compound	symmetry	theory	shortest Ni–Ni bond length [angstrom]	distance between the nearest nickel and aluminum atoms [angstrom]	distance between the nearest dysprosium and nickel atoms [angstrom]
AlNi2Dy2	Immm, No. 71	DFT (r2SCAN)	2.51	2.52	2.84